First-principles data

Q: What does r2SCAN give for the (100) face of tetragonal Co2ErSi2 [I4/mmm] (film thickness 3.8 Å) (remark: doubtful)?
A: The work function is 4.19 eV.

Task: estimate the TM result for Ni15SiAl16 [Fm-3m].
Answer: density of states within about 0.4 eV of the Fermi level 0.377 states/eV per atom

Task: estimate the HSE06 result for the (1 1 0) surface of Pd$_{4}$NiAl$_{5}$ [#123] (8.5 Å film).
Answer: work function 4.87 eV

Task: estimate the HSEsol result for In$_{3}$NPSb [#8].
Answer: density of states within about 0.4 eV of the Fermi level 0.130 states/eV per atom

Q: What does DD-PBE0 give for MgCdZnS$_{3}$ [#8]?
A: The calculated widest gap near the Fermi level is 3.503 eV and the calculated gap between filled and empty levels is 3.503 eV.

Q: What does PBEsol give for the (0 0 1) surface of NaFeGe$_{2}$O$_{6}$ [#15] (10.5 Å film) (remark: not the ground state)?
A: The largest spin moment on one atom is 3.738 μB.

Task: estimate the mBEEF result for a neutral N vacancy (site 3 of 8) in InAl7N8 [Pm] (32-atom cell) (remark: doubtful: the moment doesn't fit the electron count, so bands are partly filled on this k-mesh).
Answer: net spin moment of the cell 0.749 μB and largest spin moment on one atom 0.069 μB

Task: estimate the PBEsol result for the (0 1 0) surface of Cs$_{2}$AgVS$_{4}$ [#70] (17.4 Å film).
Answer: calculated band gap 0.84 eV